ZnBeSe₂ in P3m1 was studied in DFT-r2SCAN, where its u_rms,∥c(Zn, 298 K) equals 0.097 Å, its square root of the mean-square displacement (MSD) of Zn along an axis normal to c at 298 K equals 0.105 Å, its u_rms,∥c(Be, 298 K) equals 0.098 Å, its square root of the mean-square displacement (MSD) of Be along an axis normal to c at 298 K equals 0.103 Å, its u_rms,∥c(Se, 298 K) equals 0.081 Å and its square root of the mean-square displacement (MSD) of Se along an axis normal to c at 298 K equals 0.088 Å. Within DFT-r2SCAN, Y₅Pt₂O₁₂ in C2/m is found to have an rms displacement u_rms of Y along [100] at T = 298 K of 0.063 Å, a b-axis RMS displacement of Y at 298 K of 0.065 Å, a u_rms,∥c(Y, 298 K) of 0.064 Å, an rms displacement u_rms of Pt along [100] at T = 298 K of 0.054 Å, a b-axis RMS displacement of Pt at 298 K of 0.049 Å and a u_rms,∥c(Pt, 298 K) of 0.056 Å. Within r2SCAN+rVV10, K₄ZnP₂ in R3̄m is found to have a u_rms,∥c(K, 298 K) of 0.199 Å, a square root of the mean-square displacement (MSD) of K along an axis normal to c at 298 K of 0.161 Å, a u_rms,∥c(Zn, 298 K) of 0.132 Å, a square root of the mean-square displacement (MSD) of Zn along an axis normal to c at 298 K of 0.138 Å, a u_rms,∥c(P, 298 K) of 0.133 Å and a square root of the mean-square displacement (MSD) of P along an axis normal to c at 298 K of 0.153 Å. Within DFT-r2SCAN, LaCoC₂ in Cc is found to have an rms displacement u_rms of La along [100] at T = 298 K of 0.067 Å, a b-axis RMS displacement of La at 298 K of 0.067 Å, a u_rms,∥c(La, 298 K) of 0.068 Å, an rms displacement u_rms of Co along [100] at T = 298 K of 0.069 Å, a b-axis RMS displacement of Co at 298 K of 0.069 Å and a u_rms,∥c(Co, 298 K) of 0.062 Å. Within DFT-r2SCAN, MgAs₂ in I4₁22 is found to have a u_rms,∥c(Mg, 298 K) of 0.109 Å, a square root of the mean-square displacement (MSD) of Mg along an axis normal to c at 298 K of 0.129 Å, a u_rms,∥c(As, 298 K) of 0.102 Å and a square root of the mean-square displacement (MSD) of As along an axis normal to c at 298 K of 0.107 Å. YAuAl in Pnma was studied in DFT-r2SCAN, where its rms displacement u_rms of Al along [100] at T = 298 K equals 0.103 Å, its b-axis RMS displacement of Al at 298 K equals 0.082 Å and its u_rms,∥c(Al, 298 K) equals 0.082 Å. alpha-iron tetraphosphide was studied in DFT-r2SCAN, where its rms displacement u_rms of Fe along [100] at T = 298 K equals 0.050 Å, its b-axis RMS displacement of Fe at 298 K equals 0.051 Å, its u_rms,∥c(Fe, 298 K) equals 0.052 Å, its rms displacement u_rms of P along [100] at T = 298 K equals 0.059 Å, its b-axis RMS displacement of P at 298 K equals 0.059 Å and its u_rms,∥c(P, 298 K) equals 0.060 Å. MgMnB₂O₅ in P1̄ was studied in r2SCAN+U, where its rms displacement u_rms of Mg along [100] at T = 298 K equals 0.078 Å, its b-axis RMS displacement of Mg at 298 K equals 0.074 Å, its u_rms,∥c(Mg, 298 K) equals 0.073 Å, its rms displacement u_rms of Mn along [100] at T = 298 K equals 0.085 Å, its b-axis RMS displacement of Mn at 298 K equals 0.084 Å and its u_rms,∥c(Mn, 298 K) equals 0.077 Å. Within DFT-r2SCAN, Pb2Sb2O7 in Ima2 is found to have an rms displacement u_rms of Pb along [100] at T = 298 K of 0.103 Å, a b-axis RMS displacement of Pb at 298 K of 0.107 Å, a u_rms,∥c(Pb, 298 K) of 0.092 Å, an rms displacement u_rms of Sb along [100] at T = 298 K of 0.058 Å, a b-axis RMS displacement of Sb at 298 K of 0.062 Å and a u_rms,∥c(Sb, 298 K) of 0.056 Å. Na₃LiWO₅ in P1̄ was studied in DFT-r2SCAN, where its rms displacement u_rms of Na along [100] at T = 298 K equals 0.096 Å, its b-axis RMS displacement of Na at 298 K equals 0.096 Å, its u_rms,∥c(Na, 298 K) equals 0.115 Å, its rms displacement u_rms of Li along [100] at T = 298 K equals 0.123 Å, its b-axis RMS displacement of Li at 298 K equals 0.117 Å and its u_rms,∥c(Li, 298 K) equals 0.114 Å. Na₂NiV₂O₄F₆·2H₂O in P2₁/c was studied in r2SCAN+U, where its rms displacement u_rms of Na along [100] at T = 298 K equals 0.159 Å, its b-axis RMS displacement of Na at 298 K equals 0.108 Å, its u_rms,∥c(Na, 298 K) equals 0.115 Å, its rms displacement u_rms of Ni along [100] at T = 298 K equals 0.086 Å, its b-axis RMS displacement of Ni at 298 K equals 0.085 Å and its u_rms,∥c(Ni, 298 K) equals 0.098 Å. Ca₂ZnPN in P2₁/m was studied in DFT-r2SCAN, where its rms displacement u_rms of P along [100] at T = 298 K equals 0.090 Å, its b-axis RMS displacement of P at 298 K equals 0.076 Å, its u_rms,∥c(P, 298 K) equals 0.106 Å, its rms displacement u_rms of N along [100] at T = 298 K equals 0.079 Å, its b-axis RMS displacement of N at 298 K equals 0.087 Å and its u_rms,∥c(N, 298 K) equals 0.095 Å.